Simulation summary

When the (100) surface of Ti4C3N in Pm-3m is calculated with DFT (r2SCAN) (remark: on the Ti2CN side of (100), N next to Ti, H to C), the EFS(NH3 dissociation, adjacent fragments, r²SCAN) is 0.08 eV.
When the (110) surface of Co2TiGa intermetallic in Fm-3m is calculated with DFT (r2SCAN) (remark: on (110), next to Co and Ti), the EFS(NH3 dissociation, adjacent fragments, r²SCAN) is -1.90 eV.
When the (101) surface of BaCaBi3 intermetallic in Pnna is calculated with DFT (r2SCAN) (remark: on (101), N next to Ba and Ca, H to Bi), the EFS(NH3 dissociation, adjacent fragments, r²SCAN) is 0.16 eV.
When the (110) surface of ScTiO (scandium titanium oxide) in P4/nmm is calculated with DFT (r2SCAN) (remark: on (110), next to Sc and Ti), the EFS(NH3 dissociation, adjacent fragments, r²SCAN) is -2.68 eV.
We ran DFT (r2SCAN) on the (010) surface of Ti3NbIn2 intermetallic in Cmmm (remark: on the Ti2NbIn side of (010), next to Nb and Ti) and found that its EFS(NH3 dissociation, adjacent fragments, r²SCAN) is -2.54 eV.
When the (001) surface of NaBa2O in Cmme is calculated with DFT (r2SCAN) (remark: on (001), next to Ba and Na), the EFS(NH3 dissociation, adjacent fragments, r²SCAN) is -1.22 eV.
We ran DFT (r2SCAN) on the (10-14) surface of PrTiN2 in R-3m (remark: on (10−14), N next to Pr, H to N) and found that its EFS(NH3 dissociation, adjacent fragments, r²SCAN) is -1.71 eV.
We ran DFT (r2SCAN) on the (131) surface of Sr3Tl2Sn intermetallic in Cmmm (remark: on (131), N next to Sr, H to Sn) and found that its EFS(NH3 dissociation, adjacent fragments, r²SCAN) is -0.63 eV.
We ran DFT (r2SCAN) on the (100) surface of antiperovskite Mn3ZnN in Pm-3m (remark: on the MnZn side of (100), next to Mn and Zn) and found that its EFS(NH3 dissociation, adjacent fragments, r²SCAN) is -0.85 eV.
We ran DFT (r2SCAN) on the (11-20) surface of Ca2Ag12Ga5 intermetallic in R-3m (remark: on the Ca2Ag2Ga3 side of (11−20), N next to Ca, H to Ag) and found that its EFS(NH3 dissociation, adjacent fragments, r²SCAN) is -1.17 eV.
When the (110) surface of Ti5Te4 in I4/m is calculated with DFT (r2SCAN) (remark: on (110), next to Ti), the EFS(NH3 dissociation, adjacent fragments, r²SCAN) is 0.34 eV.
We ran DFT (r2SCAN) on the (112) surface of Ni4Be3Ge in P4/mmm (remark: on (112), N next to Be and Ni, H to Ni) and found that its EFS(NH3 dissociation, adjacent fragments, r²SCAN) is -1.21 eV.
When the (010) surface of Sc4As3Se in Cmmm is calculated with DFT (r2SCAN) (remark: on the ScAs side of (010), N next to Sc, H to As), the EFS(NH3 dissociation, adjacent fragments, r²SCAN) is 0.64 eV.
We ran DFT (r2SCAN) on the (121) surface of BaAu3In3 in Pmmn (remark: on (121), N next to Ba and In, H to Au and Ba) and found that its EFS(NH3 dissociation, adjacent fragments, r²SCAN) is 0.30 eV.
When the (11-1) surface of Au3GaAl2 intermetallic in P21/m is calculated with DFT (r2SCAN) (remark: on (11−1), N next to Al, H to Al and Au), the EFS(NH3 dissociation, adjacent fragments, r²SCAN) is -0.40 eV.
When the (110) surface of FeAlSi (iron aluminum silicide) in I4mm is calculated with DFT (r2SCAN) (remark: on (110), N next to Al and Fe, H to Fe), the EFS(NH3 dissociation, adjacent fragments, r²SCAN) is -0.69 eV.
We ran DFT (r2SCAN) on the (11-20) surface of CoCu3Ga6 in P3m1 (remark: on (11−20), N next to Co and Ga, H to Co and Cu) and found that its EFS(NH3 dissociation, adjacent fragments, r²SCAN) is -0.39 eV.
We ran DFT (r2SCAN) on the (130) surface of Ti4ZnN2 in Cmcm (remark: on (130), N next to Ti, H to Ti and Zn) and found that its EFS(NH3 dissociation, adjacent fragments, r²SCAN) is -2.00 eV.
We ran DFT (r2SCAN) on the (112) surface of ThMgPb intermetallic in I4/mmm (remark: on (112), N next to Th, H to Mg and Th) and found that its EFS(NH3 dissociation, adjacent fragments, r²SCAN) is -1.75 eV.
We ran DFT (r2SCAN) on the (10-1) surface of Hf2ZrC2 (hafnium zirconium carbide) in C2/m (remark: on (10−1), N next to Hf and Zr, H to C) and found that its EFS(NH3 dissociation, adjacent fragments, r²SCAN) is -1.39 eV.
When the (111) surface of MgCuSn intermetallic in F-43m is calculated with DFT (r2SCAN) (remark: on the Mg side of (111), N next to Cu and Mg, H to Cu), the EFS(NH3 dissociation, adjacent fragments, r²SCAN) is -1.35 eV.
When the (010) surface of MnFeSi2 (manganese iron silicide) in P21 is calculated with DFT (r2SCAN) (remark: on the MnSi side of (010), nearest to Mn and Si), the EFS(NH3 dissociation, adjacent fragments, r²SCAN) is -0.09 eV.
We ran DFT (r2SCAN) on the (10-17) surface of CaMg4Sn2 intermetallic in R-3m (remark: on (10−17), N next to Mg, H to Sn) and found that its EFS(NH3 dissociation, adjacent fragments, r²SCAN) is -1.04 eV.
We ran DFT (r2SCAN) on the (100) surface of KCu2Ga3 in Cmcm (remark: on the KGa side of (100), N next to K, H to Ga) and found that its EFS(NH3 dissociation, adjacent fragments, r²SCAN) is -0.06 eV.
When the (011) surface of TiAsTe in Immm is calculated with DFT (r2SCAN) (remark: on (011), N next to Ti, H to As and Ti), the EFS(NH3 dissociation, adjacent fragments, r²SCAN) is 1.12 eV.
We ran DFT (r2SCAN) on the (010) surface of Y4Sb3Se in Cmmm (remark: on the Y2SbSe side of (010), next to Y) and found that its EFS(NH3 dissociation, adjacent fragments, r²SCAN) is -0.74 eV.
When the (001) surface of Y2ZrN3 (yttrium zirconium nitride) in I4/mmm is calculated with DFT (r2SCAN) (remark: on (001), N next to Y, H to N), the EFS(NH3 dissociation, adjacent fragments, r²SCAN) is -0.66 eV.
We ran DFT (r2SCAN) on the (01-12) surface of Al2Ti5N3 (aluminum titanium nitride) in R-3m (remark: on (01−12), N next to Ti, H to Al and Ti) and found that its EFS(NH3 dissociation, adjacent fragments, r²SCAN) is -2.15 eV.
We ran DFT (r2SCAN) on the (100) surface of K2Mo3Se18 in P21 (remark: on (100), N next to K and Se, H to Se) and found that its EFS(NH3 dissociation, adjacent fragments, r²SCAN) is 1.74 eV.
We ran DFT (r2SCAN) on the (110) surface of Fe2MnGe in Fm-3m (remark: on (110), next to Fe and Mn) and found that its EFS(NH3 dissociation, adjacent fragments, r²SCAN) is -1.60 eV.
When the (10-10) surface of ThFeCo4 in P-6m2 is calculated with DFT (r2SCAN) (remark: on the ThCo side of (10−10), next to Co and Th), the EFS(NH3 dissociation, adjacent fragments, r²SCAN) is -2.20 eV.
When the (100) surface of NdMn4Al8 intermetallic in I4/mmm is calculated with DFT (r2SCAN) (remark: on the Al side of (100), N next to Mn, H to Al and Mn), the EFS(NH3 dissociation, adjacent fragments, r²SCAN) is -1.21 eV.